## additional Y atom in phosphosilicate glass (PSG) containing one P atom for every eight Si atoms, charge 0, mean over cells' lowest sites
DFT (r2SCAN) results
remark: this method missed its lab check; the glass is a bond-switching model
NN distance around Y: 2.08 angstrom

## an extra Y atom in fluorosilicate glass (SiOF) with 7% F, charge +3, mean over cells' lowest sites
DFT (r2SCAN) results
remark: this method missed its lab check; the glass is a bond-switching model
NN distance around Y: 2.28 angstrom